Simulation summary

Formula  Space group  Case  Theory  V/N [Å^3/atom]
Hg3S2Se  P3m1  at 4 GPa  PET-OMAD-S (machine-learned potential)  24.8
MgGeN2  P3m1  at 6 GPa  PBEsol  11.5
InGa6As7  R3m  at 8 GPa  GFN1-xTB (tight binding)  21.8
TiNbAl6  C2/m  -  LDA  15.3